{"formula": "third intermediate in the aqueous cleavage of the Mo-O bond of MoO2(OH)-OMoO2OH (a cluster model of MoO3) by H2O2 (keeping its O-O bond)", "case": "3 further explicit waters, etchant at 1 mol/L, a path on which the metal first binds the new group; at this point: with the bond whole and a new group other than water on the metal", "xc": "ωB97M-V/SMD//B3LYP-D4", "bond order (Wiberg) of the Mo–O linkage to the departing fragment": 0.54, "IAO partial charge of the central Mo [e]": 1.90, "intrinsic atomic orbital (IAO) charge of the departing oxygen [e]": -0.80}